DFT results

[HISS] an As dangling bond (backed by two Ga) near the interface of Al2O3 on As-terminated GaAs(001), 0.7 Å into the GaAs from interface 1, the upper As-terminated (001) face of GaAs against Al2O3, total charge -1, reaction: As-H + H in a bond of the channel → bare As + H2 (remark: one path at one site in one model; the bonds that change differ from those named; the H2 is bound to the site; an end point may not be fully relaxed; more than one step, with one saddle converged; not checked against measurements): ETS − EIS = 1.66 eV
[r2SCAN] SiO₂/Si₀.₅Ge₀.₅(001) interface with the Si₀.₅Ge₀.₅ strained to Si, Si dangling bond (backed by two Si and one Ge, a centre of the Pb family) near the interface, 0.9 Å into the Si0.5Ge0.5 from interface 1, total charge 0, reaction: Si-H → bare Si + H in a nearby bond (remark: one path at one site in one model; more than one step, with one saddle converged; the same calculation in HSE06 missed its lab check): ETS − EIS = 2.48 eV
[RPBE] As• defect bonded to one each of Al, Ga and In near the Al₂O₃/In₀.₅Ga₀.₅As(001) (As-terminated) interface, 1.1 Å into the In0.5Ga0.5As from interface 1, the upper As-terminated (001) face of In0.5Ga0.5As against Al2O3, total charge 0, reaction: As-H + H2O → As-OH + H2 (remark: one path at one site in one model; an end point may not be fully relaxed; may include a change elsewhere in the stack; more than one step, with one saddle converged; not checked against measurements): ETS − EIS = 1.47 eV
[RPBE] SiO₂/Si₀.₇₅Ge₀.₂₅(001) interface with the Si₀.₇₅Ge₀.₂₅ strained to Si, Si dangling bond (backed by two Si and one Ge, a model of the Pb1 centre) near the interface, 1.0 Å into the Si0.75Ge0.25 from interface 1, total charge 0, reaction: Si-F → bare Si + F in a nearby bond (remark: one path at one site in one model; the bonds that change differ from those named; not checked against measurements): ETS − EIS = 2.00 eV, back-reaction barrier, Eb,rev = 0.31 eV, energy difference between final and initial states, E_f − Ei = 1.70 eV
[HSE06] V_O near the GeO₂/Ge(001) interface, model 2, 1.5 Å into the Ge from interface 1, total charge +1, reaction: Ge-H-Ge → Ge-Ge + H on a nearby anion (remark: one path at one site in one model; not checked against measurements): ETS − EIS = 0.86 eV
[r2SCAN] twofold-coordinated N with a dangling bond (bonded to two Si) near the Si₃N₄/Si(001) interface, 0.0 Å into the Si from interface 2, total charge -1, reaction: N-H + H in a bond of the channel → bare N + H2 (remark: one path at one site in one model; the bonds that change differ from those named; not checked against measurements): ETS − EIS = 1.19 eV
[r2SCAN] an N vacancy near the interface of HfO2 on GaN(0001), 1.5 Å into the GaN from interface 1, the Ga face, (0001), of GaN against HfO2, total charge +1, reaction: the N vacancy + H2 → 2 H on its cations (remark: one path at one site in one model; the start was held apart, and is no minimum; a doubtful saddle; may include a change elsewhere in the stack; no saddle lies above both ends; the climb out of an intermediate well exceeds this barrier; more than one step, with one saddle converged; not checked against measurements): ETS − EIS = 0.00 eV
[RPBE] threefold-coordinated Ge atom bonded to two Ge and one O, close to the HfO₂/Ge(001) interface, 0.4 Å into the Ge from interface 2, the lower (001) face of Ge against HfO2, total charge 0, reaction: Ge-H + H′2 → Ge-H′ + HH′ (remark: one path at one site in one model; an end point may not be fully relaxed; more than one step, with one saddle converged; the path dips below its start; not checked against measurements): ETS − EIS = 0.51 eV
[HISS] a Si dangling bond (backed by three O) near the interface of SiO2 on Si(001) (model 2), 2.6 Å into the amorphous SiO2 from interface 1, total charge 0, reaction: Si-Cl + H2O → Si-OH + HCl (remark: one path at one site in one model; not checked against measurements): ETS − EIS = 1.07 eV, back-reaction barrier, Eb,rev = 1.46 eV, energy difference between final and initial states, E_f − Ei = -0.39 eV
[r2SCAN] an O vacancy near the interface of HfO2/SiO2 on Si(110), 0.9 Å into the amorphous HfO2 from interface 2, the first interface of SiO2 with HfO2, total charge +1, reaction: H in the O vacancy → the vacancy + H on a nearby anion (remark: one path at one site in one model; not checked against measurements): ETS − EIS = 3.17 eV